Simulation summary

InLiH2F2 (R3m), at 8 GPa; PBEsol; hole effective mass (harmonic mean over directions) 0.720 m₀